Computed values

Crystal & Space group & Case & Method & Result \\
\hline
SnMgBr₆ & - & two-dimensional (2D) nanosheet & PBE+D3 & EA 5.3 eV \\
CoIrSi₂ & P2₁, monoclinic & (001)-oriented surface, 13.7 Å thick layer & DFT-PBE & electron work function 4.6 eV \\
ordered MoAs₀.₅P₀.₅ & Pmn2₁, orthorhombic & (100)-oriented surface, 8.3 Å thick layer & DFT-r2SCAN & electron work function 4.4 eV \\
AlLiO₂ & P4₁2₁2, tetragonal & (001)-oriented surface, 7.9 Å thick layer & LAK & ionisation energy 6.7 eV \\